First-principles data

When spinel ZnGa2O4 is calculated with r2SCAN, the surface oxygen vacancy formation energy is 3.59 eV.